derived from a calculation of effective masses (r2SCAN on HSE06+D3's structure, without spin-orbit coupling) gives YCuTe2 (P3m1, no. 156) a r2SCAN-calculated electron vs. hole anisotropy contrast of 4.6.